compound	symmetry	theory	remark	ω$_{max}$(Γ) [cm⁻¹]
BaCaBeSb$_2$	Cmc2$_1$	PBEsol	without LO-TO splitting	366